Calculated properties

intermediate of the gas-phase ligand exchange TaCp(CO)4 + AlH3 → TaH(CO)4 + AlH2Cp, singlet state, old and new bonds both present by r2SCAN-D4//ωB97X-D3(BJ) (remark: not checked against measurements) => H(298 K) − ΣH(free reactants, 298 K) 20.3 kJ mol⁻¹
β-gallia, Si<sub>Ga</sub>-N<sub>O</sub> associate, charge 0, at a 4-fold site of O and a 4-fold site of Ga, Cs symmetry, local vibrational mode: the 3rd highest of 4 by r2SCAN (remark: its lab check passed, but had no case like this; may lie within the host's longitudinal optical band) => harmonic vibrational frequency shift on substituting ³⁰Si for the defect's ²⁸Si -5.2 cm⁻¹, ν<sub>harm</sub>(¹⁵N) − ν<sub>harm</sub>(¹⁴N) for isotopic substitution of the defect N -1.7 cm⁻¹
(0001)-oriented α-quartz SiO<sub>2</sub> taken from a bare surface of siloxane bridges to a loading of 4.9 adsorbed HF per nm², removal of one surface atom as SiF4(g), cell area 1.44 nm² by r2SCAN+rVV10 (remark: not checked against measurements; a rebuilt layer, which a real surface needn't reach; an upper bound) => removal energy at the easiest site found, with any ligands taken from the surface 6.72 eV
tetragonal PbTiO3 (space group P4mm), Ir on Ti's site by HSE06 => d<sub>min</sub>(Ir–O), q = -1 2.02 Å, magnitude of the Ir displacement from its lattice site for defect charge -1 0.38 Å, d<sub>min</sub>(Ir–O), q = -3 2.01 Å, magnitude of the Ir displacement from its lattice site for defect charge -3 0.29 Å